DFT (r2SCAN) run on Lu3Ni6Si2 [Im-3m] finished: 5d orbital population per Lu atom (occupied states) = 2.3, normalized first moment of the occupied Lu 5d projected density of states about E_F = -2.80 eV, 4f orbital population per Lu atom (occupied states) = 14, normalized first moment of the occupied Lu 4f projected density of states about E_F = -4.57 eV, 3d orbital population per Ni atom (occupied states) = 8.9, normalized first moment of the occupied Ni 3d projected density of states about E_F = -2.26 eV
DFT (r2SCAN) run on Pt4SnSb3 [Pmm2] finished: 5s orbital population per Sb atom (occupied states) = 1.7, normalized first moment of the occupied Sb 5s projected density of states about E_F = -9.88 eV, 5p orbital population per Sb atom (occupied states) = 3.2, normalized first moment of the occupied Sb 5p projected density of states about E_F = -4.28 eV
DFT (r2SCAN) run on Tl2V8O21 [C2/m] finished: 6s orbital population per Tl atom (occupied states) = 1.8, Tl 6s-band center vs. VBM (occupied states) = -2.11 eV, 6p orbital population per Tl atom (occupied states) = 0.5, Tl 6p-band center vs. VBM (occupied states) = -3.28 eV, 3d orbital population per V atom (occupied states) = 2.9, V 3d-band center vs. VBM (occupied states) = -3.52 eV
r2SCAN+rVV10 run on C15H14O5S [P-1] finished: 2p orbital population per C atom (occupied states) = 2.8, C 2p-band center vs. VBM (occupied states) = -4.83 eV, 1s orbital population per H atom (occupied states) = 0.7, H 1s-band center vs. VBM (occupied states) = -5.44 eV, 2p orbital population per O atom (occupied states) = 4.5, O 2p-band center vs. VBM (occupied states) = -4.27 eV
DFT (r2SCAN) run on Ca4PS2Cl [I4/mmm] finished: 3p orbital population per P atom (occupied states) = 5.0, P 3p-band center vs. VBM (occupied states) = -0.62 eV, 3p orbital population per S atom (occupied states) = 5.4, S 3p-band center vs. VBM (occupied states) = -2.39 eV, 3p orbital population per Cl atom (occupied states) = 5.7, Cl 3p-band center vs. VBM (occupied states) = -5.36 eV
r2SCAN+rVV10 run on TaTe2 [P63/mmc] finished: 5d orbital population per Ta atom (occupied states) = 4.1, normalized first moment of the occupied Ta 5d projected density of states about E_F = -2.67 eV, 5s orbital population per Te atom (occupied states) = 1.8, normalized first moment of the occupied Te 5s projected density of states about E_F = -11.53 eV, 5p orbital population per Te atom (occupied states) = 4.2, normalized first moment of the occupied Te 5p projected density of states about E_F = -3.21 eV
r2SCAN+U run on MnSbO4 [Cmmm] finished: 2p orbital population per O atom (occupied states) = 5.1, O 2p-band center vs. VBM (occupied states) = -3.27 eV
DFT (r2SCAN) run on Nb4W3 [Cm] finished: 4d orbital population per Nb atom (occupied states) = 4.3, normalized first moment of the occupied Nb 4d projected density of states about E_F = -1.92 eV, 5d orbital population per W atom (occupied states) = 4.9, normalized first moment of the occupied W 5d projected density of states about E_F = -2.16 eV
r2SCAN+rVV10 run on C22H15Cl2O6P [P1] finished: 2p orbital population per C atom (occupied states) = 2.7, C 2p-band center vs. VBM (occupied states) = -4.21 eV, 1s orbital population per H atom (occupied states) = 0.7, H 1s-band center vs. VBM (occupied states) = -5.21 eV, 3p orbital population per P atom (occupied states) = 2.0, P 3p-band center vs. VBM (occupied states) = -5.74 eV
DFT (r2SCAN) run on V6C2N [P-31m] finished: 3d orbital population per V atom (occupied states) = 3.8, normalized first moment of the occupied V 3d projected density of states about E_F = -2.24 eV, 2p orbital population per C atom (occupied states) = 3.3, normalized first moment of the occupied C 2p projected density of states about E_F = -4.50 eV, 2p orbital population per N atom (occupied states) = 4.1, normalized first moment of the occupied N 2p projected density of states about E_F = -6.02 eV
DFT (r2SCAN) run on MgRhGa2 [Cmcm] finished: 4d orbital population per Rh atom (occupied states) = 8.5, normalized first moment of the occupied Rh 4d projected density of states about E_F = -2.74 eV, 4s orbital population per Ga atom (occupied states) = 1.2, normalized first moment of the occupied Ga 4s projected density of states about E_F = -6.52 eV, 4p orbital population per Ga atom (occupied states) = 2.4, normalized first moment of the occupied Ga 4p projected density of states about E_F = -3.53 eV
DFT (r2SCAN) run on Ti2Mn3Ru [P63/mmc] finished: 3d orbital population per Ti atom (occupied states) = 2.8, normalized first moment of the occupied Ti 3d projected density of states about E_F = -1.66 eV, 3d orbital population per Mn atom (occupied states) = 5.8, normalized first moment of the occupied Mn 3d projected density of states about E_F = -2.51 eV, 4d orbital population per Ru atom (occupied states) = 7.4, normalized first moment of the occupied Ru 4d projected density of states about E_F = -2.94 eV